First-principles data

Crystal	Space group	Case	Functional	Remark	Result	measured
RhMg$_{2}$Ca	Pnma, orthorhombic	-	DFT-PBEsol	-	DOS near E$_{F}$ (about ±0.4 eV) 0.484 states/eV per atom	-
La$_{2}$C$_{2}$O	C2/c, monoclinic	(010) slab, thickness t = 6.4 Å	DFT (r2SCAN)	-	work function 2.02 eV	-
wurtz-stannite CdAg$_{2}$GeS$_{4}$	-	-	hybrid DFT (HSE06)	-	calculated maximum gap around the Fermi energy 1.772 eV; calculated occupied-unoccupied gap 1.772 eV	CdAg2GeS4 (orthorhombic): band gap = 2.32 eV
PoSe3	Im-3m	(001) surface, 11.7 Å film	SCAN+rVV10	doubtful	DOS near E$_{F}$ (about ±0.2 eV) 0.502 states/eV per atom	-